Calculated properties

splitting of adsorbed SiCl$_{3}$CH$_{3}$ into adsorbed SiCl$_{2}$CH$_{3}$ and one chlorine adatom on the silicon-terminated (10-11) plane of hexagonal MoSi$_{2}$
functional: harmonic transition-state theory on optB88-vdW//rev-vdW-DF2
remark: the same calculation in rev-vdW-DF2 missed its lab check on barriers
log10 of the forward rate constant in s⁻¹ (200 °C): 2.2
log10 of the forward rate constant in s⁻¹ (300 °C): 4.0
log10 of the forward rate constant in s⁻¹ (400 °C): 5.2
log10 of the backward rate constant in s⁻¹ (300 °C, per site at unit coverages): -0.9
log10 of the reaction probability per collision from the gas (300 °C): -7.4

gas-phase reaction AlEt3 → AlEt2 + Et
functional: ωB97M(2)//PBE0-D3(BJ)
remark: not checked against measurements
bond dissociation enthalpy at 298 K: 325.6 kJ/mol

O-terminated TiN(111) (1 ML of O on the sites of the next N layer, with H on one third of the O atoms), F atom (bonded to Hf) of intact adsorbed HfF4, adsorbed at an areal density of 1.08/nm²
functional: r2SCAN ΔSCF on r2SCAN+rVV10 geometries
remark: not checked against measurements; an idealized termination
initial-state part of the F 1s shift (relative to F bonded to Hf in gaseous HfF4, after adding the adsorbate-free surface's work function): -2.25 eV

the aqueous reaction HF + [B(OH)3(OSiH3)]⁻ → [BF(OH)3]⁻ + SiH3(OH), undissociated molecules at 1 mol/L in pure water, no explicit solvent
functional: r2SCAN-D4/SMD//B3LYP-D4
remark: ωB97M-V favors borates' fluorination far too much, to judge by measurements; the continuum hydrates HF too weakly; continuum solvation is poor at so high a charge
Gibbs energy of reaction at 25 °C: -50.4 kJ/mol

CoCl$_{2}$(10-14) slab, reaction Co* + Cl* + HI(g) → CoI* + HCl(g) at a top Co atom (originally bonded to 5 Cl), 1.49 nm² surface cell
functional: HSE06-D3(BJ)//r2SCAN+rVV10
remark: not checked against measurements
reaction energy of the ligand's uptake: -0.23 eV

amorphous indium zinc oxide with an atomic In:Zn ratio of 1:3, Zn atom (neighbours O at 1.91, 1.94, 1.96 and 1.98 Å; nearest metal Zn at 2.91 Å; 2.41 Å from the defect) at interstitial H (charge +1; as a hydroxyl; nearest metals Zn at 2.4 Å, Zn at 2.4 Å, Zn at 2.5 Å, Zn at 2.9 Å and Zn at 2.9 Å)
functional: r2SCAN ΔSCF
remark: not checked against measurements; a learned potential made the glass; without the cell's charged background, about 0.2 eV higher per unit of positive charge
core-level Zn 2p binding-energy shift (relative to its element's mean in the defect-free film): 0.11 eV

gaseous Ru(allyl)2, name: bis(allyl)ruthenium
functional: binary-encounter-Bethe (BEB) theory on Hartree-Fock orbitals with an ωB97M-V threshold
remark: not checked against measurements; Hartree-Fock's electronic state may differ from DFT's; a ground state's spin is unsure
total electron-impact ionization cross section at 50 eV: 20.5 Å²
total electron-impact ionization cross section at 70 eV: 21.5 Å²
total electron-impact ionization cross section at 100 eV: 20.9 Å²
total electron-impact ionization cross section at 200 eV: 16.5 Å²
total electron-impact ionization cross section at 500 eV: 9.71 Å²
total electron-impact ionization cross section at 1000 eV: 5.89 Å²

wurtzite GaN co-doped with Mg (25% of cation sites) and Si (25% of cation sites), fully relaxed, one Ga$_{24}$Mg$_{12}$Si$_{12}$N$_{48}$ SQS, lowest unconstrained polarization switching pathway found for 48 f.u.
functional: r2SCAN+rVV10
volume per cation site (at the transition state): 22.45 Å³
c/a ratio (at the transition state): 1.631
calculated band gap (at the transition state): 2.04 eV

alpha-alumina, Si$_\text{Al}$–V$_\text{O}$ pair, charge -2, spin 1/2, about C1 symmetry, nucleus: O with 4 Al at 1.85 to 1.97 Å, 2.96 Å from the atom with the most spin
functional: HSE06
isotropic ¹⁷O hyperfine coupling a: -33.4 MHz
axial ¹⁷O hyperfine coupling b (A∥ = a + 2b): -3.13 MHz
quadrupole coupling eQVzz/h of ¹⁷O: 1.89 MHz
field-gradient asymmetry η: 0.55
net spin on the atom (in its Voronoi cell): 0.033 electrons
net s spin on the atom (in its PAW sphere): 0.004 electrons

Si$_{3}$N$_{4}$(0001) (β phase, NH$_{2}$: 6.0 nm⁻², NH: 6.0 nm⁻²), surface N atom (bonded to 2 H and Si, and to Hf of the adsorbate; 0.2 Å above the adsorbate-free surface's top heavy atom) beside the adsorbed product of the step N-H* + Hf(OtBu)4 → N-Hf(OtBu)3* + tBuOH, adsorbed at an areal density of 0.67/nm²
functional: r2SCAN on r2SCAN+rVV10 geometries
remark: the product may have lower forms
Bader charge of N (ground state): -1.62 e
Bader charge of N (with the core hole, counting its charge): -1.45 e

reaction MoCp(CO)2(NO)* → MoCp(CO)(NO)* + CO* on Mo(110) precovered with 4.6 H per nm², surface cell area 1.75 nm²
functional: RPBE//rev-vdW-DF2
activation barrier from the adsorbed reactant: 0.51 eV
energy of the transition state relative to the gas-phase reactant: -2.91 eV
energy of the transition state less that on the clean surface, both relative to the gas: 0.00 eV

GaF3(01-12) at its fivefold site, ligand transfer F* + SiHCl(CH3)2 → Cl* + SiHF(CH3)2, which hands Cl to a top Ga atom (originally bonded to 5 F), 2.01 nm² cell
functional: transition-state theory on rev-vdW-DF2//r2SCAN+rVV10
remark: r2SCAN+rVV10 missed its lab check on barriers
log10 of the rate of crossing the barrier in s⁻¹ (from the gas at 1 Torr, per free site, 250 °C): 3.9
log10 of the rate of crossing the barrier in s⁻¹ (from the gas at 1 Torr, per free site, 350 °C): 3.3
log10 of the rate constant of crossing the barrier in s⁻¹ (from the adsorbed state, 150 °C): 6.5
log10 of the rate constant of crossing the barrier in s⁻¹ (from the adsorbed state, 250 °C): 7.6
log10 of the rate constant of crossing the barrier in s⁻¹ (from the adsorbed state, 350 °C): 8.3

HfSiO4 (I41/amd), Si on Hf's site, charge -1, spin 1/2, about C1 symmetry, nucleus: O with 1 Si at 1.61 Å and 1 Hf at 2.02 Å, 2.52 Å from the atom with the most spin
functional: HSE06
isotropic ¹⁷O hyperfine coupling a: -21.4 MHz
axial ¹⁷O hyperfine coupling b (A∥ = a + 2b): -4.70 MHz
quadrupole coupling eQVzz/h of ¹⁷O: -3.39 MHz
field-gradient asymmetry η: 0.33
net spin on the atom (in its Voronoi cell): 0.035 electrons
net s spin on the atom (in its PAW sphere): 0.002 electrons

gaseous AsEt3, name: triethylarsine
functional: B2GP-PLYP-D3(BJ)//ωB97X-D3(BJ)
vertical ionization energy: 8.28 eV
adiabatic ionization energy: 7.60 eV

Ru(0001), with a quarter layer of O in hcp hollows (2×2), Cl atom (in Cl4Si2; bonded to Si, and to Ru of the surface; Cl-Si 2.21 Å, Cl-surface Ru 2.53 Å) of reacted Si2Cl6 (split into Cl4Si2 (on O and Ru) and 2 × Cl (on Ru)), coverage 0.99 per nm²
functional: PBEsol ΔSCF on r2SCAN+rVV10 geometries
remark: not checked against measurements; other products may be lower
core-level Cl 2p3/2 binding-energy shift (relative to Cl bonded to Si in gaseous Si2Cl6, after adding the adsorbate-free surface's work function): -2.21 eV

L12 NbZn$_{3}$, r2SCAN-optimized geometry
functional: LAK
product ρλ of resistivity and mean free path (constant mean free path): 15.1 ×10⁻¹⁶ Ω m²

Pb-doped tetragonal (P42/nmc) HfO$_{2}$ with Pb on 9.38% of cation sites and compensating vacancies on 4.69% of O sites, cell and ions relaxed to zero stress, single Hf$_{29}$Pb$_{3}$O$_{61}$ SQS cell
functional: r2SCAN+rVV10
remark: this method missed its lab check; the tetragonal cell is distorted, and is tetragonal only on average
energy relative to the polar Pca21 phase: -10.7 meV per formula unit

Al-terminated Al$_{3}$Ti(110) surface with one Al atom at 5.4 Å depth replaced by Ru
functional: rev-vdW-DF2
height of Ru above the clean surface's top atoms: -5.36 Å
displacement of Ru from the lattice site: 0.03 Å
distance from Ru to the nearest Al: 2.67 Å
distance from Ru to the nearest Ti: 2.75 Å
Bader charge of Ru: -2.28 e
largest displacement of a host atom: 0.10 Å

gas-phase transition structure for the formation of Si(OSiH$_{3}$)$_{3}$(OSiCl$_{2}$(CH$_{2}$CH$_{2}$CH$_{3}$)) and CH$_{3}$Cl from SiCl$_{3}$(CH$_{2}$CH$_{2}$CH$_{3}$) and Si(OCH$_{3}$)(OSiH$_{3}$)$_{3}$, singlet path; second reactant: a molecular model of a methoxy group; surface modeled: silica
functional: ωB97X-D3(BJ)
magnitude of the imaginary frequency: 545 cm-1
total Hirshfeld charge on the first reactant's atoms: -0.17 e

[MoO$_{2}$Cl$_{2}$(H$_{2}$O)$_{2}$] in aqueous solution, singlet state, distorted octahedral geometry
functional: B3LYP-D4/C-PCM with no outer waters
highest harmonic wavenumber: 3811 cm-1

gas-phase reaction SiH3(GeH3) → SiH3 + GeH3
functional: PBE0-D3(BJ)
Si-Ge distance to the leaving ligand in the reactant: 2.370 Å
total Wiberg-Mayer bond order to the leaving ligand: 1.00
relaxed force constant of the bond that breaks: 163 N/m
Bader charge on the leaving ligand in the reactant: -0.17 e
electronic dissociation energy to unrelaxed fragments: 312 kJ/mol

gas-phase dissociative ionization e⁻ + CoMe(CO) → Co(CO)⁺ + CH3 + 2 e⁻
functional: r2SCAN-D4//ωB97X-D3(BJ)
remark: not checked against measurements
thermochemical threshold energy at 0 K: 9.89 eV

TiO$_{2}$ with a rutile-type crystal structure, (110) film strained 50% of the way to the lattice of RuO2, space group Cmm2, the ideal rutile cell's axes a ≤ b
functional: r2SCAN+rVV10
remark: not checked against measurements
lattice constant a: 4.537 Å
lattice constant b: 4.537 Å
lattice constant c: 3.028 Å
volume per formula unit: 31.17 Å³
largest deviation of a cell angle from 90°: 0.3 degrees

gas-phase reaction MoEt4 → MoHEt3 + C2H4
functional: r2SCAN-D4//PBE0-D3(BJ)
remark: not checked against measurements
activation enthalpy at 298 K (one step): 145.6 kJ/mol